Task: estimate the PBE+D3(BJ) result for a Ta_W center in WMoSe₄ in P6̄m2, hexagonal (substitution level 1/4) (remark: doubtful).
Answer: net μ_spin per cell 0.003 μB and maximum local spin moment 0.000 μB